C6H6* dissociation to cyclo[CCHCHCHCHCH]* and H* over Mo(111) was studied in rev-vdW-DF2 (remark: not checked against measurements), where its reaction energy (each species adsorbed separately) equals 0.07 eV.

the C2H5* + O* → CH3CH* + OH* step on the (10-11) surface of Ru was studied in RPBE//rev-vdW-DF2 (remark: not checked against measurements), where its reaction energy (each species adsorbed separately) equals 0.10 eV.